Compound	System	Theory	Remark	Isotropic part of the ⁹³Nb hyperfine tensor [MHz]
baddeleyite (zirconium dioxide)	Nb-on-Zr substitution, charge 0, spin 1/2, about C1 symmetry, nucleus: Nb with 7 O at 2.00 to 2.27 Å, part of the defect and with the most spin	hybrid DFT (HSE06)	transition-metal guests' couplings missed their lab check; much of the isotropic part may be the PAW potential's error; the PAW potential put a test molecule's isotropic part far off; the orbital term is left out, and may be large	-248
baddeleyite-type hafnia	pair made of a La-on-Hf substitution and a Nb-on-Hf substitution, charge -1, spin 1/2, about C1 symmetry, nucleus: Nb with 7 O at 1.97 to 2.27 Å, part of the defect and with the most spin	hybrid DFT (HSE06)	transition-metal guests' couplings missed their lab check; much of the isotropic part may be the PAW potential's error; the PAW potential put a test molecule's isotropic part far off; the orbital term is left out, and may be large	-257